Calculated properties

With PBEsol, we obtain for Mn3Cr5Co (Imm2, No. 44) a ΔHf of 0.06 eV atom⁻¹.